Computed values

Q: What does DFT (r2SCAN) give for the Rh interstitial in diamond cubic Si (space group Fd-3m, #227) (charge -1) (remark: such values missed their lab check; one k-point can split like atoms by about 0.3 eV; the frozen core may make Si's shifts 10 to 20% too large)?
A: The Si 2p binding-energy shift from the defect-free crystal in the initial-state approximation (average of 3 atoms 4.4 Å from the defect center) is -0.30 eV.

Q: What does DFT (r2SCAN) give for a Mg–Mg defect pair (Mg_Si–Mg_Si) in low quartz (SiO2) (charge 0) (remark: such values missed their lab check)?
A: The initial-state chemical shift of the silicon 2p binding energy for one atom 4.4 Å from the centre of the defect, referenced to the perfect lattice is 0.37 eV, the initial-state chemical shift of the oxygen 1s binding energy for one atom 4.8 Å from the centre of the defect, referenced to the perfect lattice is 1.05 eV and the initial-state chemical shift of the oxygen 1s binding energy for one atom 4.9 Å from the centre of the defect, referenced to the perfect lattice is 0.79 eV.